Simulation summary

| compound | space group | system | functional | remark | result | lab value |
|---|---|---|---|---|---|---|
| Ag5Cu3 | P2/m | +0.8% biaxial strain in the (001) plane | GGA-PBEsol | - | mean density of states in a window of roughly ±0.2 eV centred on EF 0.311 states/eV per atom; strain energy 0.973 meV atom⁻¹; average of the two in-plane principal stresses (tension taken as positive) 1.189 GPa | - |
| Ga5N2PAs2 | R3m | -2.4% biaxial strain in the (0001) plane | vdW-DF-cx | - | mean density of states in a window of roughly ±0.2 eV centred on EF 0.055 states/eV per atom | - |
| Pb2MoS4Se2 | P-3m1 | - | DFT-LDA | doubtful | mean density of states in a window of roughly ±0.2 eV centred on EF 0.515 states/eV per atom | - |
| LaBiS | P4/nmm | -2.4% biaxial strain in the (001) plane | LAK | doubtful: the k-mesh, or the interpolation on it, may be too coarse | mean density of states in a window of roughly ±0.2 eV centred on EF 0.084 states/eV per atom | - |
| TaSn2S3Te2Se | Cm | - | MS0 | doubtful | mean density of states in a window of roughly ±0.2 eV centred on EF 0.326 states/eV per atom | - |
| Nb5CN4 | R-3m | at 5 GPa | r²SCAN | - | mean density of states in a window of roughly ±0.2 eV centred on EF 0.395 states/eV per atom | - |
| Ti2MoGe6 | C222 | +0.5% biaxial strain in the (001) plane | HSE | - | mean density of states in a window of roughly ±0.2 eV centred on EF 0.240 states/eV per atom; strain energy 0.776 meV atom⁻¹; average of the two in-plane principal stresses (tension taken as positive) 1.606 GPa | - |
| MoV2Te6 | C2/m | +0.75% uniaxial strain along [100] | rMS-RPBEl | - | mean density of states in a window of roughly ±0.2 eV centred on EF 0.364 states/eV per atom | - |
| GeTa2C2Sn | I-4m2 | - | HSE | - | mean density of states in a window of roughly ±0.2 eV centred on EF 0.677 states/eV per atom | - |
| Zr2SiC | P63/mmc | - | HSE | - | mean density of states in a window of roughly ±0.2 eV centred on EF 0.274 states/eV per atom; Hill-averaged shear modulus GH 108.0 GPa; Hill Young's modulus EH 265.1 GPa; elastic modulus C11 290.3 GPa; elastic modulus C12 80.39 GPa; elastic modulus C13 106.4 GPa | - |
| BS | P63mc | - | r2SCAN+rVV10 | - | mean density of states in a window of roughly ±0.2 eV centred on EF 0.311 states/eV per atom; ΔE relative to R-3m 948.4 meV atom⁻¹ | - |
| RhTa | Pm-3m | - | DFT-LDA | - | mean density of states in a window of roughly ±0.2 eV centred on EF 1.383 states/eV per atom; average vF 4.502 10⁵ m/s | - |
| PdNiCuIn | Pmmm | - | N12 | - | mean density of states in a window of roughly ±0.2 eV centred on EF 0.304 states/eV per atom; average vF 5.118 10⁵ m/s | - |
| TiPtAu7 | Imm2 | - | r2SCAN+SOC | - | mean density of states in a window of roughly ±0.2 eV centred on EF 0.630 states/eV per atom | - |
| HgRbBr3 | Pm-3m | on the lattice of CsHgBr3 | optB88-vdW | - | mean density of states in a window of roughly ±0.2 eV centred on EF 0.169 states/eV per atom | - |
| Heusler SnCo2Mn | - | - | WC | - | mean density of states in a window of roughly ±0.2 eV centred on EF 0.348 states/eV per atom; average vF 5.136 10⁵ m/s; DOS spin polarization near EF 78.59 %; highest spin moment of any atom 3.149 μ_B | ordered moment 3.6 μB (L2_1, for Mn) |
| face-centered cubic Rh | - | +1% biaxial strain in the (110) plane | AM05 | - | mean density of states in a window of roughly ±0.2 eV centred on EF 1.316 states/eV per atom; average vF 6.064 10⁵ m/s; strain energy 4.925 meV atom⁻¹; average of the two in-plane principal stresses (tension taken as positive) 6.105 GPa | - |
| Hf3Te2 | I4/mmm | - | optB88-vdW | - | mean density of states in a window of roughly ±0.2 eV centred on EF 0.463 states/eV per atom | - |
| Pd6InTe | P4/mmm | - | HSE | - | mean density of states in a window of roughly ±0.2 eV centred on EF 0.309 states/eV per atom | - |
| MoNb5Si2 | P-4m2 | on the lattice of V5MoSi2 | GGA-PBEsol | - | mean density of states in a window of roughly ±0.2 eV centred on EF 0.779 states/eV per atom | - |
| Heusler GaCo2Fe | - | at 4.5 GPa | r²SCAN | - | mean density of states in a window of roughly ±0.2 eV centred on EF 0.340 states/eV per atom; average vF 5.456 10⁵ m/s; DOS spin polarization near EF 7.52 %; highest spin moment of any atom 2.896 μ_B | - |
| PtIrScCa | Amm2 | on the lattice of CaLaIrPt | PBEsol+SOC | - | mean density of states in a window of roughly ±0.2 eV centred on EF 0.571 states/eV per atom | - |
| CaCu2Ga | R-3m | - | WC | - | mean density of states in a window of roughly ±0.2 eV centred on EF 0.432 states/eV per atom; average vF 7.172 10⁵ m/s | - |
| WFe5Si4 | P4/mmm | - | GGA-PBEsol | - | mean density of states in a window of roughly ±0.2 eV centred on EF 0.315 states/eV per atom; Hill-averaged shear modulus GH 145.2 GPa; Hill Young's modulus EH 370.3 GPa; elastic modulus C11 508.9 GPa; elastic modulus C12 142.9 GPa; elastic modulus C13 173.5 GPa | - |
| CoSr2O3H | Immm | - | rVV10+U | - | mean density of states in a window of roughly ±0.2 eV centred on EF 0.103 states/eV per atom; DOS spin polarization near EF 100 %; highest spin moment of any atom 2.173 μ_B | - |
| Ca2Co2N3 | C2/m | at 5 GPa | GGA-PBEsol | - | mean density of states in a window of roughly ±0.2 eV centred on EF 0.754 states/eV per atom; highest spin moment of any atom 0.037 μ_B; DOS spin polarization near EF -4.78 % | - |
| Rh2FeHf3 | P4/mmm | +2.4% biaxial strain in the (001) plane, other dimensions held | GGA-PBEsol | - | mean density of states in a window of roughly ±0.2 eV centred on EF 0.838 states/eV per atom; DOS spin polarization near EF 9.43 %; highest spin moment of any atom 0.916 μ_B; average of the two in-plane principal stresses (tension taken as positive) 7.481 GPa | - |
| Hf3PdCoSi4 | Cm | - | rMS-RPBEl | - | mean density of states in a window of roughly ±0.2 eV centred on EF 0.476 states/eV per atom | - |
| Al4PtSc2Si2 | I4/mmm | - | DFT-LDA | - | mean density of states in a window of roughly ±0.2 eV centred on EF 0.411 states/eV per atom | - |
| Hg2Pb3Se2Te3 | Immm | - | WC | - | mean density of states in a window of roughly ±0.2 eV centred on EF 0.172 states/eV per atom | - |
| γ-FeSi2 | - | +1% biaxial strain in the (111) plane | DFT-LDA | - | mean density of states in a window of roughly ±0.2 eV centred on EF 0.859 states/eV per atom; average vF 4.065 10⁵ m/s | - |
| ScGdSi | I4/mmm | +4.5% biaxial strain in the (001) plane, other dimensions held | r²SCAN | - | mean density of states in a window of roughly ±0.2 eV centred on EF 0.452 states/eV per atom; DOS spin polarization near EF 66.77 %; highest spin moment of any atom 7.012 μ_B | - |